Computed values

DFT-HSE06 gives a Cd dopant on an Al site (CdAl) in In$_3$AlAsSb$_3$ in P3m1, No. 156 (on 1 of 4 sublattice sites) a substitutional energy of 0.37 eV.